Calculated properties

orthorhombic lanthanum aluminum germanide La2Al3Ge (Pmm2, orthorhombic) | PBEsol+D3(BJ) (remark: doubtful) | DOS within ~0.2 eV of E_F 0.395 states/eV per atom